First-principles data

Pd<sub>3</sub>Cu [No. 139], neutral V<sub>Cu</sub>, 32-site supercell, μ_Cu at the Cu-rich limit by DFT (PBEsol) -> formation energy 1.60 eV